Computed values

compound & case & method & vacuum work function [eV] \\
\hline
Zn$_{2}$CuRu & (110) thin film, thickness ~8 Å, Ni replacing the outermost Cu atoms & HSE06 hybrid DFT & 4.5 \\